Simulation summary

crystal  case  functional  remark  reaction energy after desorption of the gaseous product, relative to the separated reactants [eV]  ΔE_rxn from the separated reactants to the adsorbed products, prior to desorption [eV]  desorption energy of the volatile product [eV]
hydroxylated TiO2 (anatase) (001), 4.7 terminal OH/nm^2  reaction O-H* + Hf(NMe2)4 → O-Hf(NMe2)3* + HNMe2 (first ligand exchange), 1.28 nm² slab cell  HSE06-D3(BJ)//r²SCAN+rVV10  not checked against measurements  -1.88  -2.35  0.46